Ga2TeSe2 (space group Cc) was studied in r²SCAN+rVV10 and r²SCAN, where its most intense Raman peak equals 139 cm^-1, its percentage share of the strongest Raman line in the spectrum's area equals 54, its scattering efficiency of the strongest Raman-active phonon equals 4700 ×10⁻⁹ per cm per sr, its total Raman scattering efficiency equals 8700 ×10⁻⁹ per cm per sr and its orientationally averaged clamped-ion permittivity equals 7.40.